PtPdCuSn (I-4m2) | optPBE-vdW | near-Fermi-level density of states (DOS, window half-width ≈ 0.4 eV) 0.392 states/eV per atom
Ta2Ru5Co (#123) | BEEF-vdW | near-Fermi-level density of states (DOS, window half-width ≈ 0.4 eV) 1.168 states/eV per atom
ordered Sn0.5Ge0.4375Si0.0625 (#1) | HISS | near-Fermi-level density of states (DOS, window half-width ≈ 0.4 eV) 0.037 states/eV per atom
La5Zn2Te (#140), neutral Zn(Te) center, 32 atoms per supercell | r2SCAN | near-Fermi-level density of states (DOS, window half-width ≈ 0.4 eV) 1.030 states/eV per atom
VW2Si6 (#139), Ta(V) center, substitution level 1/4 | rev-vdW-DF2 | near-Fermi-level density of states (DOS, window half-width ≈ 0.4 eV) 0.245 states/eV per atom
Sc4Zn3Si (#166), neutral Si(Zn) center (next to 8 Sc and 6 Zn), 32 atoms per supercell | TM | near-Fermi-level density of states (DOS, window half-width ≈ 0.4 eV) 0.620 states/eV per atom
NbVSi (Pnma) | HSEsol | near-Fermi-level density of states (DOS, window half-width ≈ 0.4 eV) 0.315 states/eV per atom
Hf2TaAu (#123), neutral Vac(Ta) center, 32 atoms per supercell | PBEsol (remark: doubtful: it relaxed to a cell whose proportions differ from the given one's by over 8%) | near-Fermi-level density of states (DOS, window half-width ≈ 0.4 eV) 0.964 states/eV per atom
SrAg6In4 (P3), Ge substituting for In (11-fold site), 1 in 12 | HSE06 | near-Fermi-level density of states (DOS, window half-width ≈ 0.4 eV) 0.328 states/eV per atom
LuSc3HfN4 (#8) | PBEsol | near-Fermi-level density of states (DOS, window half-width ≈ 0.4 eV) 0.313 states/eV per atom | formation energy referenced to the I4/m phases of Sc4HfN4 and Lu4HfN4 11.45 meV atom⁻¹
Cr4NiGaS8 (#119) | r2SCAN | near-Fermi-level density of states (DOS, window half-width ≈ 0.4 eV) 0.401 states/eV per atom | spin polarization near EF -10.40 % | maximum site-projected spin moment 2.982 Bohr magnetons
Sr2Ni4SnSb3 (#115), neutral Vac(Sb) center (4-fold site), 30 atoms per supercell | PBEsol | near-Fermi-level density of states (DOS, window half-width ≈ 0.4 eV) 0.652 states/eV per atom
ordered InP0.5Sb0.5 (#156), Te(P) center, substitution level 1/9 | r2SCAN | near-Fermi-level density of states (DOS, window half-width ≈ 0.4 eV) 0.163 states/eV per atom
MgYAgCu (#216), neutral Vac(Mg) center, 32 atoms per supercell | OFR2 | near-Fermi-level density of states (DOS, window half-width ≈ 0.4 eV) 0.654 states/eV per atom
Pd3Cu2In (#12) | r2SCAN | near-Fermi-level density of states (DOS, window half-width ≈ 0.4 eV) 0.280 states/eV per atom
LaAu5Ga2Sn (#123), neutral Vac(Sn) center, 36 atoms per supercell | PBEsol | near-Fermi-level density of states (DOS, window half-width ≈ 0.4 eV) 0.392 states/eV per atom